{"formula": "monoclinic Ta₄NbW", "sg": "#12", "xc": "r²SCAN", "volume [A^3/atom]": 18}
{"formula": "AgAuI2", "sg": "P63/mmc", "xc": "PET-OMAD-S (machine-learned potential)", "bulk modulus K [GPa]": 26}